Calculated properties

At the r2SCAN meta-GGA level, an In atom (neighbours O at 2.09, 2.10, 2.15, 2.28, 2.34 and 2.40 Å; nearest metal Zn at 3.17 Å; 2.78 Å from the defect) at interstitial H (charge +1; as a hydroxyl; nearest metals Zn at 2.5 Å, Zn at 2.5 Å, In at 2.8 Å, In at 2.8 Å and Ga at 2.9 Å) in amorphous InGaZnO4 with a low mass density of 5.24 g cm⁻³ (remark: not checked against measurements; a learned potential made the glass; includes a lasting rearrangement of the glass; without the cell's charged background, about 0.2 eV higher per unit of positive charge; with the core hole its sign may differ) shows an In 1s binding energy shift without final-state effects, relative to the In average in the defect-free film of 0.27 eV and an initial-state ΔBE(In 1s) vs. the same atom without the defect of 0.34 eV.